DFT results

crystal, symmetry, case, theory, remark, result
rhombohedral MnCoS2(11-20) surface, R-3m, slab thickness = 5.3 Å, LDA, -, N(E) within ~0.2 eV of E_F 0.948 states/eV per atom; spin polarization near E_F -47.32 %; largest on-site spin moment 3.613 Bohr magnetons
orthorhombic Ca2ZnSn, Amm2, -, LDA, -, N(E) within ~0.2 eV of E_F 0.623 states/eV per atom; Fermi velocity averaged over the Fermi surface 4.194 10⁵ m/s
L11 NiCu, -, -, LDA, -, N(E) within ~0.2 eV of E_F 0.836 states/eV per atom; Fermi velocity averaged over the Fermi surface 3.556 10⁵ m/s
tetragonal VRh2Sn, I4/mmm, -, LDA (VWN), -, N(E) within ~0.2 eV of E_F 0.873 states/eV per atom; Fermi velocity averaged over the Fermi surface 2.122 10⁵ m/s; spin polarization near E_F 66.65 %; largest on-site spin moment 0.944 Bohr magnetons
HfWO4, -, "(010)-cut slab, ~10 Å thick ({110} of the parent tetragonal lattice), outermost O replaced by S", r2SCAN, -, N(E) within ~0.2 eV of E_F 0.561 states/eV per atom
orthorhombic HfZrTiN3, Imm2, -, PBE, -, N(E) within ~0.2 eV of E_F 0.372 states/eV per atom
VPt3, Pm-3m, "(111) surface, 11.3 Å film", PBE, -, N(E) within ~0.2 eV of E_F 1.126 states/eV per atom; spin polarization near E_F 60.64 %; largest on-site spin moment 1.374 Bohr magnetons
TaW2, Fmmm, "(001) surface, 20.3 Å film", PW91, -, N(E) within ~0.2 eV of E_F 0.546 states/eV per atom
fcc iridium(001) surface, Fm-3m, slab thickness = 21.1 Å, vdW-DF-C09, -, N(E) within ~0.2 eV of E_F 0.975 states/eV per atom
orthorhombic Si5C(100) surface, Imm2, slab thickness = 7.1 Å, PBEsol, doubtful, N(E) within ~0.2 eV of E_F 0.145 states/eV per atom
indium mononitride, -, "(110)-cut slab, slab thickness of about 8 Å", PBE+D3(BJ), -, N(E) within ~0.2 eV of E_F 0.239 states/eV per atom
bismuth antimonide, -, "(11-20)-cut slab, approx. thickness 9 Å, Pb instead of the outermost Sb", PBE, -, N(E) within ~0.2 eV of E_F 0.629 states/eV per atom
orthorhombic ZrNiGe2(100) surface, Pmn21, slab thickness = 3.9 Å, LDA, -, N(E) within ~0.2 eV of E_F 0.612 states/eV per atom
rhombohedral RuCuAl4, R-3m, -, PBEsol, -, N(E) within ~0.2 eV of E_F 0.377 states/eV per atom
orthorhombic palladium monosilicide(100) surface, -, slab thickness = 11.1 Å, PBE, -, N(E) within ~0.2 eV of E_F 0.369 states/eV per atom
rhombohedral RhPt, R-3m, -, PBEsol, -, N(E) within ~0.2 eV of E_F 1.660 states/eV per atom; Fermi velocity averaged over the Fermi surface 4.329 10⁵ m/s
Hf3C2N, Immm, "(001) surface, 4.9 Å film", PBE, -, N(E) within ~0.2 eV of E_F 0.608 states/eV per atom
monoclinic MoReS3Se, Pm, -, rev-vdW-DF2, -, N(E) within ~0.2 eV of E_F 0.520 states/eV per atom
FeB-type hafnium monosilicide(001) surface, -, slab thickness = 5.2 Å, revPBE, -, N(E) within ~0.2 eV of E_F 0.903 states/eV per atom
fcc metallic silver(001) surface, -, slab thickness = 10.4 Å, PBEsol, -, N(E) within ~0.2 eV of E_F 0.260 states/eV per atom
tetragonal LaRhGe3(100) surface, I4mm, slab thickness = 8.9 Å, revPBE, -, N(E) within ~0.2 eV of E_F 0.501 states/eV per atom
Y2In, P63/mmc, "(11-20) surface, 5.3 Å film", PBEsol, -, N(E) within ~0.2 eV of E_F 1.640 states/eV per atom
C40 TaSi2, P6422, "(0001) surface, 11.0 Å film", PBEsol, -, N(E) within ~0.2 eV of E_F 0.725 states/eV per atom
orthorhombic cobalt monoboride(100) surface, Pnma, slab thickness = 7.6 Å, LDA, -, N(E) within ~0.2 eV of E_F 0.670 states/eV per atom